{"compound": "MoWPt4Si6", "space_group": "Pm", "method": "r2SCAN meta-GGA", "shortest Mo–neighbor distance in the first coordination shell [Å]": 2.529, "maximum first-shell bond length around molybdenum [Å]": 2.937}
{"compound": "Ca3MgMo4O16", "space_group": "C2", "method": "r2SCAN meta-GGA", "shortest Mo–neighbor distance in the first coordination shell [Å]": 1.761}